First-principles data

When the decomposition of surface-bound MoCl5 to surface-bound MoCl4 and Cl on Mo(321) already carrying 7.2 Cl adatoms per nm² (slab area 1.11 × 10⁻¹⁴ cm² per cell) is calculated with optB88-vdW//rev-vdW-DF2 (remark: the same calculation in rev-vdW-DF2 missed its lab check on clean surfaces' barriers; the barrier may be too high, as the path starts above the reactants' lowest state; the layer rearranges into a higher form than its reference, and a lower one may exist; any barrier to entering the layer is left out; no saddle was found on the path), the highest energy on the proposed pathway, relative to the vapour-phase reactant is -2.25 eV.

We ran r²SCAN on HSE06 geometries on a Mg–W defect pair (MgHf–WHf) in ordered Hf0.5Zr0.5O2 (Pc, #7) (polar orthorhombic phase, Hf and Zr in alternate (001) planes, charge -2, spin 1, about C1 symmetry, nucleus: Mg with 6 O at 2.07 to 2.30 Å, part of the defect, 3.57 Å from the atom with the most spin) (remark: the sign means little, as η is near 1) and found that its CQ(²⁵Mg) is -4.86 MHz.